Computed values

DFT-r2SCAN predicts that SrRhAl9 in P63/mmc has a 11 component of the elastic stiffness tensor in Voigt notation of 97.1 GPa, a 12 component of the elastic stiffness tensor in Voigt notation of 61.4 GPa, a 13 component of the elastic stiffness tensor in Voigt notation of 60.8 GPa, a 33 component of the elastic stiffness tensor in Voigt notation of 179 GPa and a 44 component of the elastic stiffness tensor in Voigt notation of 52.4 GPa. r2SCAN+rVV10 gives Ba6Ag2Ga in Fmmm a first-neighbor distance r(Ba–Ga) of 3.45 Å and a first-neighbor distance r(Ba–Ag) of 3.46 Å. DFT-HSE06 predicts that BaPt2Se3 in P41212 has a calculated energy gap of 1.9 eV. DFT-r2SCAN predicts that CsMo3S3 in P63/m has a ⟨V_Bader⟩(Cs) of 37.8 Å^3, a ⟨V_Bader⟩(Mo) of 14.3 Å^3 and a ⟨V_Bader⟩(S) of 29.8 Å^3. DFT-r2SCAN gives Y4ZrRh3 in I4/mcm an average partial charge on yttrium by Bader partitioning of 1.47 e, an average partial charge on zirconium by Bader partitioning of 1.04 e and an average partial charge on rhodium by Bader partitioning of -2.31 e. r2SCAN+rVV10 gives Cs3Nd2SmS6 in C2/m a volume per atom of 31 Å^3/atom. r2SCAN shifted to the HSE06 gap gives TlAg2GaF6 in R-3 a direct absorption edge (α = 1 μm⁻¹) of 4.49 eV, a calculated absorption edge offset above E_g of 0.03 eV, a direct absorption edge (α = 10 μm⁻¹) of 4.87 eV, a direct optical absorption coefficient α at λ = 589 nm of 0.00 per μm and an ideal PCE at 0.5 μm absorber thickness (direct transitions only) of 0.0 %. r2SCAN+rVV10 gives C12H9InO6 in Pmc21 a 5s orbital population per In atom (occupied states) of 0.6, a centre of gravity of the occupied In 5s states with respect to the top of the valence band of -6.30 eV, a 5p orbital population per In atom (occupied states) of 0.8, a centre of gravity of the occupied In 5p states with respect to the top of the valence band of -5.09 eV, a 1s orbital population per H atom (occupied states) of 0.6 and a centre of gravity of the occupied H 1s states with respect to the top of the valence band of -6.45 eV. r2SCAN+rVV10 gives Rb3SmY2Se6 in C2/m a conduction-band effective mass of 0.53 m₀. r2SCAN shifted to the HSE06 gap predicts that BaCu8Mg2V6O26 in Pm has a n at 589 nm along the indicatrix axis 7° from the crystallographic c axis of 2.12, a refractive index n_b at 589 nm of 2.14 and a RI at 589 nm (almost normal to the bc plane) of 2.24. DFT-r2SCAN gives CaV2O6 in P-31m an E above hull of 88 meV per atom, a cohesive energy E_c of 5.89 eV atom⁻¹ and a mass density of 3.75 g/cc. DFT-r2SCAN gives Ti5N2 in C2/c a 44 component of the elastic stiffness tensor in Voigt notation of 131 GPa, a 55 component of the elastic stiffness tensor in Voigt notation of 101 GPa, a 66 component of the elastic stiffness tensor in Voigt notation of 95.1 GPa, a 15 component of the elastic stiffness tensor in Voigt notation of 1.0 GPa, a 25 component of the elastic stiffness tensor in Voigt notation of 9.3 GPa and a 35 component of the elastic stiffness tensor in Voigt notation of -24.6 GPa.